Simulation summary

rearranged form of fluorinated α-Al2O3(1-102), with terminal F and bridging F, after adsorbing 4.9 HF per nm², 1.22 nm² supercell | r2SCAN+rVV10 (remark: a rebuilt layer, which a real surface needn't reach) | back-bond scission count per cell 17